DFT results

- isolated neutral F–Ba atom pair, lowest electronic state found, relative to the separated-atom limit: scalar-relativistic PBE0 (remark: not checked against measurements) energy relative to the separated atoms at R = 0.5 Å 957.6 eV, energy relative to the separated atoms at R = 0.6 Å 553.6 eV, energy relative to the separated atoms at R = 0.7 Å 341.3 eV, energy relative to the separated atoms at R = 0.8 Å 208.6 eV, energy relative to the separated atoms at R = 0.9 Å 124.0 eV, energy relative to the separated atoms at R = 1 Å 72.85 eV
- Si(100)-(2×1), with one H on each dimer atom, reaction Si-H* + SiH3Cl → Si-Cl* + SiH4, 1.18 nm² cell: optB88-vdW//r²SCAN+rVV10 (remark: not checked against measurements) energy change of reaction from isolated reactants to adsorbed products -0.32 eV, reaction energy including product desorption, relative to the separated reactants -0.12 eV, energy of desorption of the volatile product 0.20 eV
- clean Cu(111), MoOF4 adsorbed, supercell area of 0.88 nm²: transition-state theory on r²SCAN+rVV10 Arrhenius E_des for intact molecular desorption at 250 °C 1.20 eV, lg(A/s⁻¹) for desorption of the undissociated molecule, T = 250 °C 16.2, log10 of the rate coefficient for molecular desorption in s⁻¹ at 150 °C 1.9, log10 of the rate coefficient for molecular desorption in s⁻¹ at 250 °C 4.7, log10 of the rate coefficient for molecular desorption in s⁻¹ at 350 °C 6.5, log10 of the rate coefficient for molecular desorption in s⁻¹ at 450 °C 7.8
- bare monoclinic ZrO2(-111), reaction HfCl4 → HfCl3* + Cl* (dissociative adsorption), 1.33 nm² cell: r²SCAN+rVV10 transition-state Bader charge of the reacting Zr atom 2.70 e, transition-state Bader charge of the reacting O atom -1.28 e, transition-state Bader charge of the reacting Hf atom 2.55 e, transition-state Bader charge of the reacting Cl atom -0.70 e
- clean Rh(111), Xe atom (bonded to Rh of the surface) of reacted XeF2 (split into Xe (on Rh) and 2 × F (on Rh)), surface coverage 1.01 nm⁻²: r²SCAN ΔSCF on r²SCAN+rVV10 geometries (remark: not checked against measurements; other products may be lower) Xe 3d5/2 CLS relative to Xe coordinated to 2 F in an isolated XeF₂ molecule, with the pre-adsorption surface work function added -4.63 eV, initial-state Xe 3d5/2 binding energy shift (vs. Xe bound to 2 F in gaseous XeF₂, work function of the adsorbate-free surface added) -2.14 eV, screening contribution ΔE_scr to the Xe 3d5/2 XPS shift from Xe with 2 F nearest neighbours in XeF₂ vapour, after adding the surface's pre-adsorption work function -2.49 eV
- rutile tin(IV) oxide, Fe dopant on a Sn site (Fe_Sn), charge -1, spin 5/2, about D2h symmetry, nucleus: O with 3 Sn at 2.05 to 2.07 Å, 4.67 Å from the atom with the most spin, mean of 2 alike: DFT-HSE06 l = 1 component of the spin population in the atom's PAW sphere 0.004 electrons
- an extra Li atom in amorphous SiOₓ with x = 1.5, charge +1, Fermi level at mid-gap, mean over cells' lowest sites: PBEsol on r²SCAN geometries (remark: not checked against measurements; the glass is a bond-switching model) insertion energy relative to bulk Li -0.98 eV, solution energy (atomic Li reference) -2.66 eV
- clean Mo(110), ordered monolayer of the thiol C6H6S (R-SH → RS* + ½ H2, R = phenyl), 3.58 molecules/nm², 1 per cell: rev-vdW-DF2 average number of bonds formed with the substrate 3 per molecule, bond length ⟨r(S_mol–Mo_surf)⟩ 2.50 Å
- adsorbate-free Si(001)-(2×1), reaction SiH3CH3(g) → SiH2CH3* + H* (dissociative adsorption; SiH2CH3 goes to the C atom and H to the Si atom) at the two atoms of one dimer (bare Si and bare C), surface supercell of 2.36 nm²: RPBE//r²SCAN+rVV10 (remark: r2SCAN+rVV10 missed its lab check on barriers) transition-state energy relative to the adsorbed state 0.19 eV, E_TS relative to separated reactants 0.24 eV, E_a,rev 1.74 eV, effective energy barrier (largest climb from any state to any later state on the path) 0.24 eV
- gas-phase reaction SiH4 → SiH2 + H2: r²SCAN+rVV10//PBE0-D3(BJ) (remark: the same calculation in ωB97M-V missed its lab check) 298 K enthalpy of reaction 255.0 kJ mol⁻¹
- beta-Si3N4 (space group P63/m), Nb on Si's site, net spin 1 μB at charge 0 and 2 μB at charge -1: HSE06 + one-dimensional multiphonon theory (remark: from an extrapolated curve; other routes probably dominate; such values missed their lab check badly, and real capture can be far faster) electron capture cross section by direct multiphonon emission at 300 K for the defect in charge state 0 2e-21 cm², electron capture cross section by direct multiphonon emission at 150 K for the defect in charge state 0 1.3e-21 cm², electron capture cross section by direct multiphonon emission at 450 K for the defect in charge state 0 3.7e-21 cm², electron trapping coefficient at 300 K via direct multiphonon emission, trap charge state 0 prior to capture 2.7e-14 cm³/s, activation energy of the electron capture cross-section near 300 K, charge state 0 0.03 eV
- HfSiO4 (space group I41/amd), P on Si's site, charge 0, spin 1/2, about C2 symmetry, nucleus: P with 4 O at 1.60 to 1.68 Å, part of the defect and with the most spin: r²SCAN on HSE06 geometries (remark: this charge is never the stable one; the isotropic part lacks core polarization) ³¹P Fermi contact hyperfine constant 2937 MHz, anisotropic part of the ³¹P hyperfine tensor, (A∥ − a_iso)/2 127 MHz